Relaxed structures from a DFT study of the aqueous oxidation of the Si-Ge bond of Si(OH)F2-GeH3 (a cluster model of SiGe) by H2O2; 3 further explicit waters, multistep oxidation

They can include metastable forms and fragments. Learned potentials proposed many of the starting structures.

The reactants' complex (2 F, 1 Ge, 12 H, 6 O and 1 Si atoms, singlet), relaxed in B3LYP-D4 in a continuum of water:
22
pbc="F F F"
O -0.676 1.158 -1.279
Si -2.108 0.468 -0.982
F -2.939 1.58 -0.157
F -2.935 0.358 -2.369
Ge -2.135 -1.628 0.14
O 2.651 0.801 -1.282
O 1.6 -0.107 -1.665
O 1.707 -1.83 0.318
O 1.157 2.157 0.577
O 0.988 -0.045 2.248
H 0.155 0.629 -1.483
H -3.57 -2.18 0.116
H -1.675 -1.428 1.592
H -1.187 -2.598 -0.584
H 1.018 0.797 1.737
H 1.642 -0.82 -0.948
H 1.424 -1.239 1.065
H 0.993 -2.479 0.224
H 0.34 2.129 0.04
H 1.287 3.083 0.833
H 0.05 -0.177 2.455
H 2.212 1.37 -0.597

The products' complex (2 F, 1 Ge, 12 H, 6 O and 1 Si atoms, singlet), relaxed in B3LYP-D4 in a continuum of water:
22
pbc="F F F"
O 0.383 1.173 -2.106
Si 1.049 -0.268 -1.901
F 1.27 -0.885 -3.364
F 2.529 -0.14 -1.296
Ge -1.312 -2.271 -1.14
O -0.399 2.44 0.007
O 0.256 -1.304 -0.968
O -1.988 0.603 1.34
O 0.456 -0.674 1.76
O 1.754 1.765 1.611
H 0.046 1.69 -1.295
H -1.568 -2.758 0.286
H -2.355 -1.277 -1.66
H -0.982 -3.39 -2.132
H -1.202 0.092 1.641
H 0.489 -1.052 0.855
H -1.066 1.863 0.451
H -2.391 0.948 2.151
H 2.565 1.659 1.092
H 0.658 -1.404 2.364
H 1.405 0.851 1.726
H 0.401 2.341 0.578

An intermediate (2 F, 1 Ge, 12 H, 6 O and 1 Si atoms, singlet), relaxed in B3LYP-D4 in a continuum of water:
22
pbc="F F F"
O -0.659 0.137 1.634
Si -1.366 -1.002 0.6
F -1.164 -2.546 1.133
F -2.863 -0.904 1.432
Ge -2.526 -0.448 -1.437
O 0.106 -1.089 -0.41
O 1.317 -1.517 0.295
O 3.104 0.406 1.173
O 1.049 1.893 0.836
O 0.862 1.25 -1.631
H -1.232 0.431 2.36
H -3.663 -1.469 -1.679
H -3.203 0.935 -1.291
H -1.68 -0.401 -2.728
H 0.57 0.344 -1.356
H 1.537 -2.341 -0.172
H 2.621 -0.358 0.781
H 3.83 0.599 0.559
H 0.344 1.246 1.203
H 0.952 1.803 -0.184
H 1.941 1.42 1.029
H 0.124 1.612 -2.146
